Simulation summary

sinoite (disilicon dinitride oxide), F_O
functional: DFT-HSE06
distance between F and its nearest neighbor Si in the +1 charge state: 1.78 angstrom
distance of the F atom from the lattice site, charge +1: 0.06 angstrom
distance between F and its nearest neighbor Si in the -1 charge state: 1.79 angstrom
distance of the F atom from the lattice site, charge -1: 1.53 angstrom

zinc-blende GeSi (F4̄3m, No. 216), F_Ge
functional: DD-RSH-CAM
distance between F and its nearest neighbor Si in the +1 charge state: 1.60 angstrom
distance of the F atom from the lattice site, charge +1: 0.93 angstrom
distance between F and its nearest neighbor Si in the 0 charge state: 1.59 angstrom
distance of the F atom from the lattice site, charge 0: 1.04 angstrom
distance between F and its nearest neighbor Si in the -1 charge state: 1.61 angstrom
distance of the F atom from the lattice site, charge -1: 1.28 angstrom